Calculated properties

Zn substituting for Cu in AgCu2I4 [P-42m] (sublattice concentration 1/8) was studied in MACE-MPA-0 (machine-learned potential), where its ΔE_sub equals -1.3 eV. Within LDA, Li substituting for Ga in MAX-phase niobium gallium carbide (sublattice concentration 1/8) (remark: doubtful: it includes the strain energy of another functional's geometry) is found to have a ΔE_sub of 1.5 eV. Within r2SCAN+SOC, Ag substituting for Mg in MgYAu2 [P6_3/mmc] (sublattice concentration 1/8) is found to have a ΔE_sub of 0.8 eV. Within r2SCAN, Pb substituting for In in MgLaAgIn [F-43m] (sublattice concentration 1/8) is found to have a ΔE_sub of 0.0 eV. Within SG4, B substituting for N (3-fold site) in hexagonal ditungsten trinitride (sublattice concentration 1/24) (remark: doubtful: it includes the strain energy of another functional's geometry) is found to have a ΔE_sub of -3.6 eV. Ru substituting for Ti in gamma-TiAl [P4/mmm] (1 in 16) was studied in vdW-DF2 (remark: doubtful: it includes the strain energy of another functional's geometry), where its ΔE_sub equals 0.0 eV. Pt substituting for Ir in Y2IrRh [Fm-3m] (1 in 8) was studied in r2SCAN+SOC, where its ΔE_sub equals -0.8 eV. Ge substituting for Si (next to 1 Si and 3 Te) in Si2Te2I [P-1] (sublattice concentration 1/12) was studied in MACE-MPA-0 (machine-learned potential) (remark: doubtful: it includes the strain energy of another functional's geometry), where its ΔE_sub equals 0.1 eV.